We ran AK13 on Co substituting for W in CaWO4 (C2/c) (1 in 4) and found that its total spin magnetic moment of the cell is 3 μ_B and its highest spin moment of any atom is 1.556 μ_B.
When a 2D sheet of Hf3Zr2S2Se8 (Cm) (layer number N = 1) is calculated with DFT-LDA, the EA is 5.35 eV.
We ran r2SCAN meta-GGA on the (110) face of MnP-type PdSi (film thickness 7.3 Å) and found that its mean nearest-neighbour distance is 2.356 Å, its slab thickness between the outermost nuclei is 6.382 Å and its separation of the closest pair of atoms is 2.282 Å.
When LaLu2AlO6 (Pmn2_1) is calculated with HSE06 hybrid DFT, the V/N is 13.3 Å3/atom.
We ran HSE06 hybrid DFT on the (101) face of BaAl2Ge2 (I4/mmm) (film thickness 16.1 Å) (remark: doubtful: it includes the strain energy of another functional's geometry) and found that its specific surface energy is 0.73 J/m².
We ran DFT-LDA on the (100) face of CaAu2GaGe (P4/nmm) (film thickness 8.6 Å) and found that its workfunction is 4.14 eV.
When Ni2SiO4 (Fd-3m) is calculated with r2SCAN meta-GGA, the E_f is -1.99 eV/atom. Experiment gives it a formation enthalpy of -328 kcal/mol (spinel, 298 K).
When a chromium-on-molybdenum substitution (Cr_Mo) in NbMoAlC (P6_3mc) (1/8 substitution) is calculated with r2SCAN meta-GGA, the DOS near EF (about ±0.4 eV) is 0.452 states/eV per atom.
We ran HSEsol on GaSb (I-4m2) and found that its DOS near EF (about ±0.2 eV) is 0.335 states/eV per atom and its Fermi velocity averaged over the Fermi surface is 13.90 10⁵ m/s.
We ran r2SCAN+rVV10 on an antimony-on-carbon substitution (Sb_C) (5-fold site) in rhombohedral Al4C3 (1/27 substitution) and found that its substitution energy E_sub is 6.55 eV.
When Si6GeSn5 (Cm) is calculated with HISS, the DOS near EF (about ±0.4 eV) is 0.048 states/eV per atom.
We ran PET-OMat-S (machine-learned potential) on the (001) face of Ca2LaCu4Ga2 (C2/m) (film thickness 16.1 Å) and found that its specific surface energy is 0.66 J/m².